Simulation summary

## BaMgTeSe (#186)
HSEsol results
theoretical electronic band gap: 2.98 eV